First-principles data

When beta-Ge₃N₄ (at 10 GPa) is calculated with DFT (r2SCAN), the low-frequency dielectric constant is 9.4. Experiment gives Ge3N4 (amorphous) a static permittivity of 8 (film, vapor deposited, average over growth temperatures).

We ran DFT (r2SCAN) on CdZn₅S₄Se₂ (P3m1) and found that its lowest zone-centre optic mode frequency (negative when imaginary) is 31.42 cm^-1, its mean electronic dielectric constant ε∞ is 5.765 and its orientationally averaged refractive index in the long-wavelength limit is 2.401.

When PdNi₂Sn₄ (R-3m) (at 16 GPa) is calculated with DFT (r2SCAN), the ΔV/V0 is -10.40 %.

We ran DFT (LDA) on Ti₃RhZn₂ (P4mm) and found that its mean density of states in a window of roughly ±0.2 eV centred on EF is 0.721 states/eV per atom.